HfZrN2 (P-6m2); PET-OMat-S (machine-learned potential); bulk modulus: 237 GPa
Zr6BSnSi (P-6); PET-OMat-S (machine-learned potential); bulk modulus: 117 GPa
cubic perovskite magnesium metastannate; PBE; bulk modulus: 153 GPa
GaH₂F (P4/mmm); PBE; bulk modulus: 66 GPa
In₂SeS (Pmn2₁); PBE; bulk modulus: 17 GPa
ZrTi₂NbSi₈ (Pm); PET-OMAD-S (machine-learned potential); bulk modulus: 136 GPa
YNbCS (R3m); PET-OMat-S (machine-learned potential); bulk modulus: 139 GPa
Nd₂O₂Te (neodymium oxytelluride) (P-3m1); MACE-MPA-0 (machine-learned potential); bulk modulus: 78 GPa
NiAgIn₂ (C2/m); PET-OMat-S (machine-learned potential); bulk modulus: 76 GPa
CsRbSnBr₆ (F-43m); PBE+D3(BJ); bulk modulus: 13 GPa
Si₃Sb₄ (I-43d); PBE; bulk modulus: 24 GPa
SnGe4Te5 (Cm); MACE-MPA-0 (machine-learned potential); bulk modulus: 29 GPa
GaB₃P₄ (P-43m); GFN1-xTB (tight binding); bulk modulus: 124 GPa
Ge (I4/mmm); PBEsol; bulk modulus: 72 GPa; vs measured: Ge (diamond, Fd-3m): bulk modulus = 75 GPa (300 K)
MgCd₃S₄ (P3m1); PBE; bulk modulus: 54 GPa
InCuBr3 (P21/c); PET-OMat-S (machine-learned potential); bulk modulus: 9 GPa
InGaS₂ (P-3m1); PET-OMat-S+D3(BJ) (machine-learned potential); bulk modulus: 33 GPa
ScSb₃Se₃Te₃ (R3m); SevenNet-0+D3(BJ) (machine-learned potential); bulk modulus: 41 GPa
Fe₆PtGa (P4/mmm); PET-OMat-S (machine-learned potential); bulk modulus: 136 GPa
TiNbSi₄ (F222); MACE-MPA-0 (machine-learned potential); bulk modulus: 183 GPa
RuCu₃ (C2/m); PET-OMat-S (machine-learned potential); bulk modulus: 171 GPa
ZrPtSe₄ (P2/m); PBE+D3(BJ); bulk modulus: 41 GPa
Hf2Zr2CN3 (P-6m2); PET-OMat-S (machine-learned potential); bulk modulus: 211 GPa
L12 Pt₃Ag; EAM (force field); bulk modulus: 258 GPa